DFT results

Task: estimate the GGA-PBE result for hexagonal O2Si in No. 181.
Answer: computed bandgap 5.67 eV
Measurements on O2Si (quartz, P3121) find a band gap of 9.0 eV (approximate).